Computed values

Within HSE06 on r2SCAN geometries, an O atom (bonded to 1 In and 2 Ga; 2.53 Å from the defect) at interstitial H (charge -1; as H on metal; nearest metals In at 1.9 Å, In at 2.1 Å, Ga at 3.1 Å, Ga at 3.1 Å and Zn at 3.4 Å) in InGaZnO4 in a low-density amorphous state at 5.24 g/cm³ (remark: such values missed their lab check; a learned potential made the glass; usually not the lowest form at this charge) is found to have an oxygen-17 quadrupolar coupling C_Q of 6.08 MHz.